Simulation summary

- Fe2V3Sb(PO4)6 (P1): r2SCAN+U average Bader volume of Fe 11.4 Å^3, average Bader volume of V 7.8 Å^3, average Bader volume of Sb 8.7 Å^3, average Bader volume of P 2.8 Å^3, average Bader volume of O 15.3 Å^3
- Pd2Au3Ga2 (C2/m): DFT-r2SCAN average Bader volume of Pd 16.6 Å^3, average Bader volume of Au 18.4 Å^3, average Bader volume of Ga 12.1 Å^3